DFT results

GFN1-xTB (tight binding) run on Ga₃AlSbAs₃ (Amm2, orthorhombic) finished: atomic volume = 24.6 Å³ per atom
MACE-MPA-0 (machine-learned potential) run on SrGeSn₂O₆ (Imm2, orthorhombic) finished: minimum optical phonon frequency ω_min at the Γ point (imaginary modes negative) = 71.15 cm^-1
HSE06 run on BeCd3Te4 (Amm2) finished: calculated minimum vertical band gap = 1.843 eV
r²SCAN run on HfZrTa₂Si₂ (I4mm, tetragonal) finished: N(E) within ~0.2 eV of E_F = 0.410 states/eV per atom
rVV10 run on TiSSe (P6₃mc, hexagonal) finished: minimum optical phonon frequency ω_min at the Γ point (imaginary modes negative) = 24.06 cm^-1
PBEsol run on BaCdH₂O₂F₂ (Pm, monoclinic) (remark: without LO-TO splitting) finished: maximum zone-center phonon frequency (no LO-TO splitting) = 3333 cm^-1
r²SCAN run on Ba₂AgAs (Fm-3m, cubic) finished: cell parameter a = 8.031 Å, mass density = 5.866 g/cm^3, mean NN distance = 3.478 Å
LDA run on AgSbS (Pmn21) (remark: without LO-TO splitting) finished: maximum zone-center phonon frequency (no LO-TO splitting) = 309 cm^-1
PBEsol run on SnSi₅C₄Ge₂ (P3m1, trigonal) finished: minimum optical phonon frequency ω_min at the Γ point (imaginary modes negative) = 36.28 cm^-1
r²SCAN run on CdZnSeTe (I2₁2₁2₁, orthorhombic), at 2 GPa finished: atomic volume = 27.5 Å³ per atom
HSE12s run on Ca₂Ag₃In (Cm, monoclinic) finished: calculated bandgap = 0.00 eV
PBEsol run on In₂Al₅P₃As₄ (R3m, rhombohedral), -1.5% uniaxial strain along [0001] finished: minimum optical phonon frequency ω_min at the Γ point (imaginary modes negative) = 35.54 cm^-1, average ε_∞ = 9.720, long-wavelength refractive index n_∞ averaged over polarisation directions = 3.118, Δn (n_e − n_o) = -0.014
PBEsol run on LaTiAu₂Ga (I-4m2, tetragonal) finished: N(E) within ~0.2 eV of E_F = 0.786 states/eV per atom, shear modulus (VRH average) = 25.16 GPa, Hill-averaged Young's modulus = 70.04 GPa, c11 = 122.3 GPa, c12 = 95.47 GPa, c13 = 101.1 GPa
LDA run on SnPb₅Te₆ (P-31m, trigonal) finished: atomic volume = 32.8 Å³ per atom
HSE06 run on aluminum monophosphide (P4₂/mnm, tetragonal), +1.5% biaxial strain in the (100) plane finished: calculated minimum vertical band gap = 2.341 eV; vs expt.: unstrained AlP (phase not stated): smallest direct gap = 3.62 eV (77 K)
PBEsol run on GaAl3N2As2 (P3m1) (remark: without LO-TO splitting) finished: maximum zone-center phonon frequency (no LO-TO splitting) = 664 cm^-1
SG4 run on Zn₃CdGa₂P₂N₈ (P1, triclinic) finished: atomic volume = 11.0 Å³ per atom
r²SCAN run on Be₂AgGaSe₄ (I-42m, tetragonal) finished: hole effective mass (harmonic mean over directions) = 0.377 mₑ
HLE17 run on BaPb2O3 (Immm) finished: hole effective mass (harmonic mean over directions) = 0.525 mₑ
rVV10 run on Zr3S2Se4 (R3), at 1.5 GPa (remark: without LO-TO splitting) finished: maximum zone-center phonon frequency (no LO-TO splitting) = 295 cm^-1
r2SCAN+rVV10 run on Hg₂SnSiAs₄ (I-4, tetragonal), +1% biaxial strain in the (001) plane finished: E_strain = 1.189 meV atom⁻¹, average in-plane stress (tensile positive) = 0.725 GPa
PBEsol run on Be₂Si₂P₃Sb (C2, monoclinic) finished: calculated bandgap = 0.60 eV
r²SCAN run on BaHfN₂ (I-42d, tetragonal) (remark: without LO-TO splitting) finished: maximum zone-center phonon frequency (no LO-TO splitting) = 818 cm^-1
LDA run on rock-salt zinc monoselenide, +1% biaxial strain in the (001) plane finished: minimum optical phonon frequency ω_min at the Γ point (imaginary modes negative) = 63.78 cm^-1